Simulation summary

Crystal	Symmetry	Case	Method	Remark	Average N–Mo bond length over 3 bonds to the defect N [Å]
molybdenite (MoS2)	P63/mmc, no. 194	N_S-v_S complex, 2H polytype, at the measured lattice, charge +1, C3v symmetry	GGA-PBEsol	the structure may be metastable in r2SCAN	1.933